TiNb<sub>3</sub>S<sub>8</sub> in P-3m1, #164, -2% biaxial strain in the (0001) plane
functional: LDA
density of states within about 0.4 eV of the Fermi level: 0.474 states/eV per atom

VNb<sub>2</sub>WSe<sub>8</sub> in Pmm2, #25
functional: r2SCAN+D3(BJ)
density of states within about 0.4 eV of the Fermi level: 0.310 states/eV per atom
shear modulus (Hill average): 28.41 GPa
Young's modulus (Hill average): 70.95 GPa
largest spin moment on one atom: 1.399 μB
Poisson's ratio (Hill average): 0.249

pyrochlore Bi<sub>2</sub>Ir<sub>2</sub>O<sub>7</sub>, -1.6% uniaxial strain along [111]
functional: r²SCAN
density of states within about 0.4 eV of the Fermi level: 0.331 states/eV per atom
energy relative to the unstrained cell: 2.457 meV/atom
uniaxial stress, positive in tension: -3.811 GPa

Sn3Bi2Se3Te3 in C2/m, +2% biaxial strain in the (010) plane
functional: r²SCAN
density of states within about 0.4 eV of the Fermi level: 0.283 states/eV per atom
energy relative to the unstrained cell: 7.965 meV/atom
mean in-plane stress, positive in tension: 1.969 GPa

Mn<sub>3</sub>IrRhSe<sub>8</sub> in Cm, #8, at 2 GPa
functional: PBEsol
remark: not the ground state
density of states within about 0.4 eV of the Fermi level: 0.583 states/eV per atom
spin polarisation near the Fermi level: 6.29 %
largest spin moment on one atom: 3.590 μB

PbCdSn<sub>2</sub>Te<sub>4</sub> in Imma, #74
functional: AM05
density of states within about 0.4 eV of the Fermi level: 0.225 states/eV per atom

Nb<sub>3</sub>GaC<sub>2</sub> in P6<sub>3</sub>/mmc, #194
functional: HSE06
density of states within about 0.4 eV of the Fermi level: 0.212 states/eV per atom

Hf<sub>3</sub>Zr<sub>6</sub>Ti<sub>3</sub>Fe<sub>2</sub>Se<sub>4</sub> in P31m, #157, at 1.5 GPa
functional: MS-B86bl
density of states within about 0.4 eV of the Fermi level: 0.756 states/eV per atom